Task: estimate the r2SCAN+rVV10 result for the BAsO3 (10-11) surface (P-3, No. 147) (remark: perhaps lowered by a distortion).
Answer: surface energy σ 0.13 J/m2

Q: What does r2SCAN+rVV10 give for NaScS2 (R-3m, No. 166)?
A: The calculated energy gap is 2.02 eV.

Q: What does r2SCAN+rVV10 give for Na6Bi2O (R-3, No. 148)?
A: The volume is 24.2 Å³/atom.

Q: What does r2SCAN+rVV10 give for Rb2PtSe2 (Immm, No. 71)?
A: The ΔE_f is -1.06 eV per atom.

Task: estimate the the study of a defect (r2SCAN, against HSE06's band edges) result for Rb at the Sr position in SrSiP2 (I-42d, No. 122).
Answer: defect formation enthalpy at mid-gap E_F under the growth conditions most favourable to the defect 0.47 eV

Task: estimate the r²SCAN result for the M-type gadolinium tantalate (010) surface (C2/c, No. 15).
Answer: surface energy σ 0.78 J/m2

Task: estimate the r²SCAN result for Ta2IrAl3 (Pm, No. 6).
Answer: ΔE_f -0.66 eV per atom

Task: estimate the r²SCAN result for VSn3 (P42/mnm).
Answer: ΔE_f 0.05 eV per atom